{"formula": "tetragonal CrO", "sg": "P42/mmc, #131", "case": "-2.4% (001) biaxial strain", "xc": "SCAN0", "largest atomic spin magnetic moment [μB]": 3.481}
{"formula": "C22H12N2O2S", "sg": "P-1", "case": "at 1 GPa", "xc": "LDA", "remark": "doubtful", "m_h* (harmonic average over directions) [m_0]": 5.437}
{"formula": "hexagonal MoCoGaC", "sg": "P63mc, #186", "xc": "PBEsol+DMFT", "theoretical band gap [eV]": 0.0}
{"formula": "tetragonal CoNi2Zn", "sg": "P4/mmm, #123", "xc": "PBEsol", "electronic density of states near the Fermi level (within about 0.2 eV) [states/eV per atom]": 0.879, "average v_F [10⁵ m/s]": 3.007, "near-E_F spin polarization [%]": -57.43, "largest atomic spin magnetic moment [μB]": 1.683, "E_MCA (positive: easy axis, negative: easy plane) [meV atom⁻¹]": 0.007, "MAE density (easy axis if positive) [MJ/m³]": 0.099}